First-principles data

- SiGe (F-43m) with a substitutional antimony concentration of 1.5×10²¹ cm⁻³ (6.25% of the germanium sublattice), non-SOC calculation, ordered alloy host at its undoped r2SCAN lattice constants, periodic neutral impurity array: DFT (r2SCAN) (remark: the same calculation in HSE06 missed its lab check) calculated band gap change of the undoped host at the same electron concentration in a jellium background -0.017 eV
- Si3Ge (P-4m2) with Ga on 1.04% of the Si sites (3.8×10²⁰ cm⁻³), ordered alloy, periodic array of neutral dopants, site beside 2 Si and 2 Ge, at the undoped r2SCAN lattice, site symmetry mm2, no spin-orbit coupling: DFT (r2SCAN) (remark: the same calculation in HSE06 missed its lab check; another form is close in energy, and other methods may prefer it) calculated band gap change of the undoped host at the same hole concentration in a jellium background 0.008 eV, optical effective mass of the undoped host with the same number of holes in a jellium background 0.324 m_e, unscreened plasma energy of the undoped host at the same hole concentration with a jellium background 1.27 eV
- GaAs (F-43m) with a substitutional carbon concentration of 1.4×10²¹ cm⁻³ (6.25% of the arsenic sublattice), regularly spaced neutral dopants, constrained to the pristine r2SCAN cell, no SO coupling: HSE06 on r2SCAN geometries (remark: this method missed its lab check) calculated band gap change of the undoped host at the same hole concentration in a jellium background -0.024 eV, shift of the absorption edge to higher energy in the dopant-free host with the same number of holes in jellium 0.633 eV, optical effective mass of the undoped host with the same number of holes in a jellium background 0.429 m_e, unscreened plasma energy of the undoped host at the same hole concentration with a jellium background 2.10 eV
- 2H polytype of MoSe2 (P63/mmc) with arsenic replacing 6.25% of the selenium (2.0×10²¹ dopant atoms per cm³), layered bulk, periodic dopants (q = 0), undoped r2SCAN+rVV10 cell, w/o SOC: HSE06 on r2SCAN+rVV10 geometries (remark: this method missed its lab check) calculated band gap change of the undoped host at the same hole concentration in a jellium background -0.051 eV
- SiGe (F-43m) with a substitutional bismuth concentration of 1.5×10²¹ cm⁻³ (6.25% of the germanium sublattice), non-SOC calculation, ordered alloy host at its undoped r2SCAN lattice constants, periodic neutral impurity array: LAK on r2SCAN geometries (remark: the same calculation in HSE06 missed its lab check) calculated band gap change of the undoped host at the same electron concentration in a jellium background -0.008 eV
- 2H-MoS2 (P63/mmc) with V on 12.5% of the Mo sites (2.3×10²¹ cm⁻³), bulk layered crystal, periodic array of neutral dopants, at the undoped r2SCAN+rVV10 lattice, no spin-orbit coupling: LAK on r2SCAN+rVV10 geometries (remark: the same calculation in HSE06 missed its lab check) calculated band gap change of the undoped host at the same hole concentration in a jellium background 0.011 eV, optical effective mass of the undoped host with the same number of holes in a jellium background 0.978 m_e, unscreened plasma energy of the undoped host at the same hole concentration with a jellium background 1.80 eV
- GaAs (F-43m) with Mg on 1.56% of the Ga sites (3.4×10²⁰ cm⁻³), periodic array of neutral dopants, at the undoped r2SCAN lattice, no spin-orbit coupling: TASK on r2SCAN geometries (remark: the same calculation in HSE06 missed its lab check) calculated band gap change of the undoped host at the same hole concentration in a jellium background 0.004 eV, shift of the absorption edge to higher energy in the dopant-free host with the same number of holes in jellium 0.288 eV, optical effective mass of the undoped host with the same number of holes in a jellium background 0.385 m_e, unscreened plasma energy of the undoped host at the same hole concentration with a jellium background 1.11 eV
- ZnO:Al (P63mc, [Al] = 2.6×10²¹ cm⁻³, 6.25% of Zn sites), regularly spaced neutral dopants, constrained to the pristine r2SCAN cell, no SO coupling: DFT (r2SCAN) (remark: the same calculation in HSE06 missed its lab check) calculated band gap change of the undoped host at the same electron concentration in a jellium background -0.057 eV, optical bandgap increase of the undoped host with as many excess electrons in a homogeneous neutralizing background 1.958 eV, optical mass of the pristine host at the same free-electron density with compensating jellium 0.583 m_e, unscreened plasma frequency of the undoped host with the same number of electrons in a jellium background 2.50 eV
- β-Ga2O3 (C2/m) with 8.33% Sn occupancy of the Ga sublattice (N_Sn = 3.2×10²¹ cm⁻³), periodically repeated neutral dopants, site with 6 O neighbors and point symmetry m, r2SCAN lattice constants of the pristine host, no SOC: DFT (r2SCAN) (remark: the same calculation in HSE06 missed its lab check) calculated band gap change of the undoped host at the same electron concentration in a jellium background -0.043 eV, optical bandgap increase of the undoped host with as many excess electrons in a homogeneous neutralizing background 1.880 eV, optical mass of the pristine host at the same free-electron density with compensating jellium 0.591 m_e, unscreened plasma frequency of the undoped host with the same number of electrons in a jellium background 2.72 eV
- GaAs (F-43m) with a substitutional germanium concentration of 1.4×10²¹ cm⁻³ (6.25% of the arsenic sublattice), regularly spaced neutral dopants, constrained to the pristine r2SCAN cell, no SO coupling: DFT (r2SCAN) (remark: the same calculation in HSE06 missed its lab check) calculated band gap change of the undoped host at the same hole concentration in a jellium background 0.012 eV, shift of the absorption edge to higher energy in the dopant-free host with the same number of holes in jellium 0.650 eV, optical effective mass of the undoped host with the same number of holes in a jellium background 0.439 m_e, unscreened plasma energy of the undoped host at the same hole concentration with a jellium background 2.08 eV
- 2H-MoSe2 (P63/mmc) with V on 3.12% of the Mo sites (5.0×10²⁰ cm⁻³), bulk layered crystal, periodic array of neutral dopants, at the undoped r2SCAN+rVV10 lattice, no spin-orbit coupling: TASK on r2SCAN+rVV10 geometries (remark: the same calculation in HSE06 missed its lab check) calculated band gap change of the undoped host at the same hole concentration in a jellium background 0.005 eV